Computed values

crystal	system	theory	remark	reacting H-C distance at the transition state [Å]	reacting Ni-O distance at the transition state [Å]	reacting O-H distance at the transition state [Å]	reacting Ni-C distance at the transition state (shortest of 5) [Å]	reacting Ni-C distance at the transition state (longest of 5) [Å]
amorphous SiO2 with 4.1 OH per 100 Å² of surface	reaction O-H* + NiCp2 → O-Ni(C5H5)* + CpH (NiCp2 = bis(cyclopentadienyl)nickel) at a full inhibitor layer of (dimethylamino)trimethylsilane (bound by SiMe3(NMe2) + H* → SiC3H9* + C2H7N; 2.8 per nm²), lateral cell area: 1.45 nm²	r2SCAN+rVV10	one patch of a glass that a learned potential made; the slab has a lower form	1.39	2.09	1.25	2.25	3.59